[r2SCAN] cubic RbAu (rubidium auride) (Pm3̄m): calculated smallest direct gap = 1.91 eV
[HSE06] Eu3(PO4)2 (R-3m): calculated smallest direct gap = 3.18 eV
[HSE06] rhombohedral Li₂Mg(CO₃)₂ (R3̄): calculated smallest direct gap = 7.34 eV
[HSE06] hexagonal SbSiI₇ (P6₃): calculated smallest direct gap = 2.91 eV
[HSE06] LiSrAs (Pnma): calculated smallest direct gap = 1.71 eV
[r2SCAN+U] calcite-type iron borate (R3̄c): calculated smallest direct gap = 2.63 eV
[PBEsol] AuCrO2 (R-3m): calculated smallest direct gap = 0.84 eV
[r2SCAN+rVV10] AlGeTe (R-3m): calculated smallest direct gap = 0.88 eV
[HSE06] tetragonal Ba₂ZnN₂ (I4/mmm): calculated smallest direct gap = 1.28 eV
[HSE06] orthorhombic K₂BeS₂ (Ibam): calculated smallest direct gap = 4.52 eV
[HSE06] hexagonal FrCsSe₂ (P6₃/mmc): calculated smallest direct gap = 2.09 eV
[HSE06] triclinic W₃O₄Cl₈ (P1): calculated smallest direct gap = 1.39 eV
[HSE06] tetragonal Cs₃AlH₄I₂ (P4/nbm): calculated smallest direct gap = 5.21 eV
[r2SCAN+U] orthorhombic Fe₂F₇ (Imma): calculated smallest direct gap = 1.74 eV
[HSE06] orthorhombic RbTeF₅ (Ima2): calculated smallest direct gap = 6.84 eV
[HSE06] monoclinic Tl₂CN₂ (thallium carbodiimide) (C2/m): calculated smallest direct gap = 2.91 eV